* interface of In$_{x}$Al$_{1-x}$As (x = 0.875) with In$_{0.3125}$Al$_{0.3125}$Ga$_{0.375}$Sb (substrate: In$_{0.875}$Al$_{0.125}$As(001)): HSE06 with spin–orbit coupling electron barrier from the first layer into the second 1.00 eV, hole barrier from the first layer into the second -0.736 eV, computed first layer's gap 0.567 eV, computed second layer's gap 0.835 eV